{"formula": "reconstructed NH₂-bearing α-cristobalite SiO₂(101) carrying 3.7 adsorbed HF per nm²", "case": "simulation cell with a 1.63 nm² cross-section parallel to the surface", "xc": "rev-vdW-DF2//r2SCAN+rVV10", "remark": "the surface is metastable, as it has a lower form", "shift of the vacuum level from the unmodified surface, relative to the potential deep in the slab [eV]": 0.38}
{"formula": "β-phase Si₃N₄(0001) with 6.0 OH and 6.0 NH per nm² and 1.3 HF per nm² adsorbed on it", "case": "simulation cell with a 1.50 nm² cross-section parallel to the surface", "xc": "rev-vdW-DF2//r2SCAN+rVV10", "remark": "a rebuilt layer, which a real surface needn't reach; the starting surface has a lower form", "shift of the vacuum level from the unmodified surface, relative to the potential deep in the slab [eV]": -1.11}
{"formula": "Ge(111), with one H on each top Ge atom, after replacing 0.8 H per nm² by Br", "case": "1.25 nm² cell", "xc": "rev-vdW-DF2//r2SCAN+rVV10", "remark": "r2SCAN+rVV10 missed its lab check on level shifts", "shift of the vacuum level from the unmodified surface, relative to the potential deep in the slab [eV]": 0.28}
{"formula": "initially bare Si(100), with buckled dimers (p(2×2)), after adsorbing 6.8 HCl per nm²", "case": "1.18 nm² cell", "xc": "HSE06//r2SCAN+rVV10", "remark": "a rebuilt layer, which a real surface needn't reach; r2SCAN+rVV10 missed its lab check on level shifts", "shift of the vacuum level from the unmodified surface, relative to the potential deep in the slab [eV]": 0.41}